First-principles data

aqueous half-reaction [RuO3(OH)(H2O)] + e⁻ ⇌ [RuO3(OH)(H2O)]⁻
functional: ωB97M-V/C-PCM//B3LYP-D4 with no outer waters and a literature proton hydration energy
remark: the same calculation in ωB97M-V/SMD missed its lab check
E° vs SHE: 1.44 V